First-principles data

[PET-OMat-S (machine-learned potential)] In₂Ir₂Fe₂TiZr (#115): elastic stiffness constant C44 = 90.51 GPa, Poisson's ratio (Voigt–Reuss–Hill average) = 0.301, longitudinal acoustic velocity (polycrystalline average) = 4.758 km/s, S-wave velocity of the polycrystalline material = 2.539 km/s, elastic Debye temperature θD = 335.8 K
[PET-MAD-S 1.6+D3(BJ) (machine-learned potential)] ScSiSe3 (R-3): elastic stiffness constant C44 = 9.62 GPa, Poisson's ratio (Voigt–Reuss–Hill average) = 0.236
[hybrid DFT (HSE06)] Hg₂YbP₂ (#164): elastic stiffness constant C44 = 17.83 GPa, Poisson's ratio (Voigt–Reuss–Hill average) = 0.288, longitudinal acoustic velocity (polycrystalline average) = 3.227 km/s, S-wave velocity of the polycrystalline material = 1.761 km/s, elastic Debye temperature θD = 206.6 K
[PET-OMat-S (machine-learned potential)] Co2Al2Cu3 (I4mm): elastic stiffness constant C44 = 116.2 GPa, Poisson's ratio (Voigt–Reuss–Hill average) = 0.356
[PET-MAD-S 1.6 (machine-learned potential)] Pb₄In₂CuAu (#156): elastic stiffness constant C44 = 15.85 GPa, Poisson's ratio (Voigt–Reuss–Hill average) = 0.376, longitudinal acoustic velocity (polycrystalline average) = 2.586 km/s, S-wave velocity of the polycrystalline material = 1.154 km/s, elastic Debye temperature θD = 129.4 K
[MACE-MPA-0 (machine-learned potential)] Rh₆VNb (#187): elastic stiffness constant C44 = 80.24 GPa, Poisson's ratio (Voigt–Reuss–Hill average) = 0.313, longitudinal acoustic velocity (polycrystalline average) = 6.033 km/s, S-wave velocity of the polycrystalline material = 3.148 km/s, elastic Debye temperature θD = 431.2 K
[MACE-MPA-0 (machine-learned potential)] ZnFeSc₄ (#123): elastic stiffness constant C44 = 32.64 GPa, Poisson's ratio (Voigt–Reuss–Hill average) = 0.275, longitudinal acoustic velocity (polycrystalline average) = 4.776 km/s, S-wave velocity of the polycrystalline material = 2.660 km/s, elastic Debye temperature θD = 325.3 K
[MACE-MPA-0 (machine-learned potential)] Sc2Cd (I4/mmm): elastic stiffness constant C44 = 55.69 GPa, Poisson's ratio (Voigt–Reuss–Hill average) = 0.262, longitudinal acoustic velocity (polycrystalline average) = 4.287 km/s, S-wave velocity of the polycrystalline material = 2.434 km/s, elastic Debye temperature θD = 281.6 K
[EAM (force field)] Ni₄Co₃Fe₃ (#156): elastic stiffness constant C44 = 43.78 GPa, Poisson's ratio (Voigt–Reuss–Hill average) = 0.341, longitudinal acoustic velocity (polycrystalline average) = 5.054 km/s, S-wave velocity of the polycrystalline material = 2.481 km/s, elastic Debye temperature θD = 370.6 K
[MACE-MPA-0 (machine-learned potential)] Cu2HgSiSe4 (I-42m): elastic stiffness constant C44 = 29.12 GPa, Poisson's ratio (Voigt–Reuss–Hill average) = 0.340, longitudinal acoustic velocity (polycrystalline average) = 3.759 km/s, S-wave velocity of the polycrystalline material = 1.852 km/s, elastic Debye temperature θD = 216.5 K
[SevenNet-l3i5 (machine-learned potential)] BaPbIrGe2 (I4mm): elastic stiffness constant C44 = 18.22 GPa, Poisson's ratio (Voigt–Reuss–Hill average) = 0.364, longitudinal acoustic velocity (polycrystalline average) = 3.252 km/s, S-wave velocity of the polycrystalline material = 1.505 km/s, elastic Debye temperature θD = 173.7 K
[PET-OMAD-S (machine-learned potential)] Mo₅Ti₄Al (#123): elastic stiffness constant C44 = 12.95 GPa, Poisson's ratio (Voigt–Reuss–Hill average) = 0.423, longitudinal acoustic velocity (polycrystalline average) = 5.102 km/s, S-wave velocity of the polycrystalline material = 1.862 km/s, elastic Debye temperature θD = 253.7 K
[MEAM (force field)] Mg2Y3 (P4/mmm): elastic stiffness constant C44 = 29.59 GPa, Poisson's ratio (Voigt–Reuss–Hill average) = 0.294, longitudinal acoustic velocity (polycrystalline average) = 4.411 km/s, S-wave velocity of the polycrystalline material = 2.380 km/s, elastic Debye temperature θD = 260.8 K
[PET-OMat-S (machine-learned potential)] Ni₇Co (#139): elastic stiffness constant C44 = 131.8 GPa, Poisson's ratio (Voigt–Reuss–Hill average) = 0.293, longitudinal acoustic velocity (polycrystalline average) = 6.009 km/s, S-wave velocity of the polycrystalline material = 3.250 km/s, elastic Debye temperature θD = 488.9 K
[AM05] B1 TaC: elastic stiffness constant C44 = 189.2 GPa, Poisson's ratio (Voigt–Reuss–Hill average) = 0.224, longitudinal acoustic velocity (polycrystalline average) = 6.740 km/s, S-wave velocity of the polycrystalline material = 4.021 km/s, elastic Debye temperature θD = 597.3 K [experiment: C44 153 GPa (B1, single crystal, ultrasonics), Poisson's ratio 0.24 (298 K), Debye temperature 459 K (NaCl type, 298 K, diffraction, X-ray Debye-Waller factors)]
[DFT (r2SCAN)] PtLuLiGe (#216): elastic stiffness constant C44 = 64.30 GPa, Poisson's ratio (Voigt–Reuss–Hill average) = 0.323, longitudinal acoustic velocity (polycrystalline average) = 3.916 km/s, S-wave velocity of the polycrystalline material = 2.002 km/s, elastic Debye temperature θD = 262.4 K